{"compound": "β-Li3PO4", "space_group": "Pmn2_1", "method": "DFT (r2SCAN)", "bulk modulus K [GPa]": 77}
{"compound": "CrMgTeO6", "space_group": "P-31c", "method": "DFT (r2SCAN)", "worst-axis resistivity scaling figure of merit ρ0 × λ [×10⁻¹⁶ Ω m²]": 60.0, "transport spin polarization [%]": 100}
{"compound": "Mn3Cs2I8", "space_group": "C2/m", "method": "r2SCAN+U+rVV10", "TN [K]": 2.7, "T_MFA [K]": 10, "TCW [K]": 4.4, "magnon bandwidth [meV]": 2.2, "highest magnon speed [km s⁻¹]": 0.31}
{"compound": "HfNbGe", "space_group": "I4/mmm", "method": "DFT (r2SCAN)", "mean Bader charge on hafnium atoms [e]": 1.39, "mean Bader charge on niobium atoms [e]": 0.38, "mean Bader charge on germanium atoms [e]": -1.77}
{"compound": "Np3TlNa2Se6", "space_group": "C2/m", "method": "r2SCAN+rVV10", "atomic volume [Å³/atom]": 28.2}
{"compound": "C13H10BrNO2", "space_group": "P-1", "method": "hybrid DFT (HSE06)", "computed electronic band gap [eV]": 2.95}
{"compound": "Sn4AuRh3La2", "space_group": "P-4m2", "method": "DFT (r2SCAN)", "interband part of Im ε(ω) at a photon energy of 3 eV": 7.9, "interband part of Im ε(ω) at a photon energy of 5 eV": 7.5}
{"compound": "Co2Fe", "space_group": "P2/m", "method": "DFT (r2SCAN)", "formation energy per atom [eV/atom]": -0.09}
{"compound": "MnBiAg2S4", "space_group": "Pmn2_1", "method": "hybrid DFT (HSE06)", "computed single-spin-channel band gap [eV]": 2.54}
{"compound": "Ga3Cr4Y2C3", "space_group": "C2/c", "method": "DFT (r2SCAN)", "closest Cr–C contact distance [angstrom]": 1.99, "closest Y–C contact distance [angstrom]": 2.40, "shortest Ga–Ga distance [angstrom]": 2.67}
{"compound": "Rb2Cu2NiF6", "space_group": "C2/m", "method": "r2SCAN+U", "closest Cu–F contact distance [angstrom]": 1.86, "closest Ni–F contact distance [angstrom]": 2.01, "closest Rb–F contact distance [angstrom]": 2.78}
{"compound": "UK2Te3O12", "space_group": "R-3m", "method": "DFT (r2SCAN)", "U 6d PDOS at EF (states/eV/U atom)": 0.040, "U 5f PDOS at EF (states/eV/U atom)": 0.34, "Te 5s PDOS at EF (states/eV/Te atom)": 0.15, "Te 5p PDOS at EF (states/eV/Te atom)": 0.016, "O 2p PDOS at EF (states/eV/O atom)": 0.046}